electron-impact cracking of SnF2 gas to SnF⁺ + F + 2e⁻ by ωB97M-V//ωB97X-D3(BJ) (remark: not checked against measurements) -> thermochemical threshold energy at 0 K 12.44 eV